HfZrGeTiO₈ (space group I-4) was studied in HSE06 (remark: doubtful: it includes the strain energy of another functional's geometry), where its energy of mixing from HfZr2TiO8 and HfGe2TiO8 in the I-4 structure equals 41.88 meV/atom.